Computed values

- bare buckled-dimer Si(100)-p(2×2) + H (8.5 nm⁻²), recoil ejection of SiH2 from the surface, kick along the outward normal to the group SiH2 as a whole, which has 2 Si-Si bonds to the surface and whose Si lies 1.28 Å below the highest atom, 1.18 nm² cell at 0 K: r2SCAN molecular dynamics (remark: not checked against measurements) estimated outward translational kinetic energy of emitted SiH$_{2}$ far from the surface, given a recoil of 6.302 eV 0.14 eV, estimated outward translational kinetic energy of emitted SiH$_{2}$ far from the surface, given a recoil of 6.649 eV 0.61 eV, estimated outward translational kinetic energy of emitted SiH$_{2}$ far from the surface, given a recoil of 6.836 eV 0.55 eV, estimated outward translational kinetic energy of emitted SiH$_{2}$ far from the surface, given a recoil of 7.415 eV 1.56 eV